## CF2 adsorbed on hydroxylated m-ZrO2(-111), 4.5 bridging OH nm⁻², associative (non-dissociative) adsorption at 0.75 nm⁻²
RPA+rSE@PBEsol//r²SCAN+rVV10 results
remark: not checked against measurements; at best metastable, as a reacted form is lower in r2SCAN+rVV10
adsorbate binding energy Eb (more negative = stronger binding): -1.37 eV

## beta-silicon nitride (P63/m, #176), Au interstitial (Au_i), charge -2, spin 1/2, about Cs symmetry, nucleus: Si with 4 N at 1.74 to 1.79 Å, 2.92 Å from the atom with the most spin
HSE06 results
remark: this charge is never the stable one
spin density integrated over the atom's Voronoi cell: 0.006 electrons
s contribution to the site's PAW-sphere spin magnetisation: 0.001 electrons
net p-electron spin within the atom's projector augmented-wave sphere: -0.001 electrons